According to r2SCAN-D4/SMD//B3LYP-D4, the breaking of the Si-Ge bond in a cluster model of SiGe, Si(GeH3)2(OH)-GeH3, by HF with H3O⁺ participation in the aqueous phase (3 additional explicit water molecules, 1 M preassociated etchant, associative pathway) (remark: this method missed its lab check; ωB97M-V's barriers for Ge and SiGe are far above those from measured etch rates) has a ΔG‡ at 25 °C (maximum rise in G from the reactants or any prior minimum) of 109.0 kJ mol⁻¹ and a log10 of the Eyring rate constant per bond (s⁻¹) at 25 °C and 1 M preassociated etchant of -6.3.